Calculations on a freestanding Hf0.5Zr0.5O2 membrane with (001) faces and 6 cation layers, derived from the tetragonal P42/nmc polymorph (indices based on a 3.6 × 3.6 × 5.2 Å unit cell, alternating Hf/Zr layers, 2 NH substituted for O per 26 Å² on each side) with r²SCAN+rVV10 (remark: not checked against measurements; the bare film is only metastable; it may have no barrier to the lower form; sensitive to the arrangement of H; only metastable) yield an IE shift vs. bare film (from bulk Ev, avg. of both faces) of -1.82 eV.
With one-shot HSE06 on r²SCAN+rVV10 orbitals and geometries, we obtain for a freestanding HfO2 membrane with (011) faces and 8 cation layers, derived from the centrosymmetric Pbcn polymorph (indexed in a 4.9 × 5.7 × 5.2 Å basis, double-sided H2O adsorption, 2 per side per 38 Å² cell) (remark: not checked against measurements; sensitive to the arrangement of H) an IE shift vs. bare film (from bulk Ev, avg. of both faces) of -0.45 eV.
Calculations on a vacuum-separated ZrO2 (100) slab containing 6 cation planes and constructed from the non-centrosymmetric orthorhombic structure (space group Pca2_1) (polar axis ∥ c, double-sided H2O adsorption at 1 per 26 Å² per face) with r²SCAN+rVV10 (remark: not checked against measurements; the bare film is only metastable; sensitive to the arrangement of H) yield an IE shift vs. bare film (from bulk Ev, avg. of both faces) of -0.61 eV.